Q: What does LDA give for AuCu3-type LaPd₃?
A: The heat of formation is -0.80 eV atom⁻¹.

Task: estimate the PBEsol result for spinel cadmium chromite (remark: the highest polar mode's).
Answer: TO phonon frequency at Γ 582 1/cm